[r2SCAN] NiScB4 (Pbam), r2SCAN structure, axes c < a < b: Sharvin conductance per unit area through the (111) plane = 0.538 ×10¹⁵ S/m²
[LAK] Re2Sc5C7 (Cmmm), r2SCAN structure, axes c < a < b: Sharvin conductance per unit area through the (111) plane = 0.297 ×10¹⁵ S/m²
[r2SCAN + spin-orbit coupling] Sn4Au3Li (P6_3mc), r2SCAN structure: Sharvin conductance per unit area through the (0001) plane = 0.220 ×10¹⁵ S/m², Sharvin conductance per unit area through the (10-10) plane = 0.404 ×10¹⁵ S/m², Sharvin conductance per unit area through the (11-20) plane = 0.410 ×10¹⁵ S/m², Sharvin conductance per unit area through the (10-11) plane = 0.403 ×10¹⁵ S/m²
[HSE06] beta-Pd3Mg (Pm-3m) (remark: not checked against measurements; this method has a lower state, which isn't used): Sharvin conductance per unit area through the (001) plane = 0.774 ×10¹⁵ S/m², Sharvin conductance per unit area through the (110) plane = 0.827 ×10¹⁵ S/m², Sharvin conductance per unit area through the (111) plane = 0.824 ×10¹⁵ S/m², mean ballistic G/A, averaged over all planes = 0.811 ×10¹⁵ S/m²
[r2SCAN] SnNiLu (Pnma), r2SCAN structure, axes b < a < c: Sharvin conductance per unit area through the (111) plane = 0.482 ×10¹⁵ S/m²
[r2SCAN] InPd3 (Pm-3m), r2SCAN structure: Sharvin conductance per unit area through the (001) plane = 0.739 ×10¹⁵ S/m², Sharvin conductance per unit area through the (110) plane = 0.761 ×10¹⁵ S/m², Sharvin conductance per unit area through the (111) plane = 0.762 ×10¹⁵ S/m²
[r2SCAN + spin-orbit coupling] aluminum (Fm-3m) (remark: not checked against measurements): Sharvin conductance per unit area through the (001) plane = 1.46 ×10¹⁵ S/m², Sharvin conductance per unit area through the (110) plane = 1.37 ×10¹⁵ S/m², Sharvin conductance per unit area through the (111) plane = 1.40 ×10¹⁵ S/m², mean ballistic G/A, averaged over all planes = 1.41 ×10¹⁵ S/m²
[r2SCAN + spin-orbit coupling] Ru2SrP2 (I4/mmm), r2SCAN structure: Sharvin conductance per unit area through the (001) plane = 0.300 ×10¹⁵ S/m², Sharvin conductance per unit area through the (100) plane = 0.383 ×10¹⁵ S/m², Sharvin conductance per unit area through the (110) plane = 0.376 ×10¹⁵ S/m², Sharvin conductance per unit area through the (101) plane = 0.385 ×10¹⁵ S/m², Sharvin conductance per unit area through the (111) plane = 0.373 ×10¹⁵ S/m²
[HSE06] ThCr2Si2-type SrPd2Sb2 (I4/mmm), r2SCAN structure: Sharvin conductance per unit area through the (001) plane = 0.568 ×10¹⁵ S/m², Sharvin conductance per unit area through the (100) plane = 0.442 ×10¹⁵ S/m², Sharvin conductance per unit area through the (110) plane = 0.432 ×10¹⁵ S/m², Sharvin conductance per unit area through the (101) plane = 0.465 ×10¹⁵ S/m², Sharvin conductance per unit area through the (111) plane = 0.446 ×10¹⁵ S/m²
[HSE06] InRhLi2 (F-43m), r2SCAN structure: Sharvin conductance per unit area through the (001) plane = 0.736 ×10¹⁵ S/m², Sharvin conductance per unit area through the (110) plane = 0.688 ×10¹⁵ S/m², Sharvin conductance per unit area through the (111) plane = 0.696 ×10¹⁵ S/m²
[r2SCAN] Ru2SrAs2 (I4/mmm), r2SCAN structure: Sharvin conductance per unit area through the (001) plane = 0.296 ×10¹⁵ S/m², Sharvin conductance per unit area through the (100) plane = 0.325 ×10¹⁵ S/m², Sharvin conductance per unit area through the (110) plane = 0.315 ×10¹⁵ S/m², Sharvin conductance per unit area through the (101) plane = 0.333 ×10¹⁵ S/m², Sharvin conductance per unit area through the (111) plane = 0.318 ×10¹⁵ S/m²
[r2SCAN] A15 InNb3, r2SCAN structure (remark: the lattice has imaginary phonons at 295 K in one or more functionals): Sharvin conductance per unit area through the (001) plane = 0.826 ×10¹⁵ S/m², Sharvin conductance per unit area through the (110) plane = 0.869 ×10¹⁵ S/m², Sharvin conductance per unit area through the (111) plane = 0.885 ×10¹⁵ S/m²
[r2SCAN + spin-orbit coupling] Bi3Sr2 (Pnna), r2SCAN structure, axes c < b < a (remark: without dispersion, so weakly bound layers or chains may lie too far apart): Sharvin conductance per unit area through the (001) plane = 0.191 ×10¹⁵ S/m², Sharvin conductance per unit area through the (100) plane = 0.0634 ×10¹⁵ S/m², Sharvin conductance per unit area through the (010) plane = 0.196 ×10¹⁵ S/m², Sharvin conductance per unit area through the (110) plane = 0.183 ×10¹⁵ S/m², Sharvin conductance per unit area through the (101) plane = 0.180 ×10¹⁵ S/m², Sharvin conductance per unit area through the (011) plane = 0.174 ×10¹⁵ S/m²
[PBEsol] rammelsbergite (nickel diarsenide) (Pnnm), r2SCAN structure, axes c < a < b: Sharvin conductance per unit area through the (111) plane = 0.537 ×10¹⁵ S/m²
[HSE06] CdPd (P4/mmm), r2SCAN structure: Sharvin conductance per unit area through the (001) plane = 0.809 ×10¹⁵ S/m², Sharvin conductance per unit area through the (100) plane = 0.602 ×10¹⁵ S/m², Sharvin conductance per unit area through the (110) plane = 0.511 ×10¹⁵ S/m², Sharvin conductance per unit area through the (101) plane = 0.634 ×10¹⁵ S/m², Sharvin conductance per unit area through the (111) plane = 0.610 ×10¹⁵ S/m²
[r2SCAN] TiSi2-type titanium digermanide, r2SCAN structure, axes a < b < c: Sharvin conductance per unit area through the (111) plane = 0.540 ×10¹⁵ S/m²